Calculations on Th2Sb2AsS (P4mm) with GGA-PBEsol yield an E_f of -1.2 eV/atom. Calculations on SbAsO4 (P21/m) with HSE06 hybrid DFT yield a theoretical min. direct gap of 4.93 eV and a theoretical band-gap energy (incl. SOC) of 4.66 eV.